Calculated properties

With LC-ωPBE-D3(BJ)/SMD//B3LYP-D4, we obtain for the aqueous cleavage of the Si-C bond of Si(OH)3-CH2CH2SiH3 (a cluster model of SiC or SiCO) by HF2⁻ (3 further explicit waters, etchant at 1 mol/L, direct path with no adduct) (remark: this method missed its lab check) a Gibbs energy of the reactant complex relative to the separated reactants (25 °C) of 13.7 kJ/mol, a Gibbs energy of the transition state relative to the separated reactants (Si-F forms, Si-C breaks and H transfer, 25 °C) of 166.4 kJ/mol and a Gibbs energy of the product complex relative to the separated reactants (25 °C) of -86.1 kJ/mol. Calculations on HCl-induced Ti–O bond scission in Ti(OH)3-OSi(OH)3 (a cluster representing titanium silicate) in water (3 further explicit waters, etchant at 1 mol/L, its parts already together, a path on which the metal first binds the new group) with LC-ωPBE-D3(BJ)/SMD//B3LYP-D4 (remark: this method missed its lab check; includes the metal's uptake of water; the metal may hold too few waters; forms with a further bridge, which can be much lower, were left out) yield a Gibbs energy of the reactant complex relative to the separated reactants (25 °C) of -15.6 kJ/mol, a Gibbs energy of the first transition state relative to the separated reactants (Ti-Cl forms, 25 °C) of -9.4 kJ/mol, a Gibbs energy of the first intermediate relative to the separated reactants (with the bond whole and a new group other than water on the metal, 25 °C) of -21.9 kJ/mol, a Gibbs energy of the second transition state relative to the separated reactants (H transfer, 25 °C) of 3.6 kJ/mol, a Gibbs energy of the second intermediate relative to the separated reactants (with the bond whole and a new group other than water on the metal, 25 °C) of -0.4 kJ/mol and a Gibbs energy of the third transition state relative to the separated reactants (Ti-O breaks, 25 °C) of 22.2 kJ/mol. With r²SCAN-D4/SMD//B3LYP-D4, we obtain for the aqueous cleavage of the Sn-O bond of Sn(CH3)(OH)2-OSn(OH)2CH3 (a cluster model of a tin-oxo resist) by two HF (3 further explicit waters, etchant at 1 mol/L, its parts already together, a path on which the metal first binds the new group) (remark: this method missed its lab check; includes the metal's uptake of water; the metal may hold too few waters; forms with a further bridge, which can be much lower, were left out) a Gibbs energy of the reactant complex relative to the separated reactants (25 °C) of -37.3 kJ/mol, a Gibbs energy of the first transition state relative to the separated reactants (Sn-F forms, 25 °C) of 2.0 kJ/mol, a Gibbs energy of the first intermediate relative to the separated reactants (with the bond whole and a new group other than water on the metal, 25 °C) of -30.0 kJ/mol, a Gibbs energy of the second intermediate relative to the separated reactants (with the bond whole and a new group other than water on the metal, 25 °C) of -53.7 kJ/mol, a Gibbs energy of the third intermediate relative to the separated reactants (with the bond whole and a new group other than water on the metal, 25 °C) of -79.1 kJ/mol and a Gibbs energy of the fourth transition state relative to the separated reactants (3 H transfers, 25 °C) of -56.2 kJ/mol. With ωB97M-V/C-PCM//B3LYP-D4, we obtain for the oxidation of the Ge–H bond in the Ge cluster model Ge(GeH3)F2-H by H2O2 in aqueous solution (3 further explicit waters, etchant at 1 mol/L, multistep oxidation) (remark: this method missed its lab check) a Gibbs energy of the reactant complex relative to the separated reactants (25 °C) of 18.0 kJ/mol, a Gibbs energy of the intermediate relative to the separated reactants (adduct, 25 °C) of 54.9 kJ/mol and a Gibbs energy of the product complex relative to the separated reactants (25 °C) of -357.7 kJ/mol.